1. TaNbFeOsSb₂ (Pmm2): DFT-r2SCAN ρ 11.35 g/cm³, E_compound − E_competing phases 27 meV per atom, cohesive energy (E_coh) 5.65 eV atom⁻¹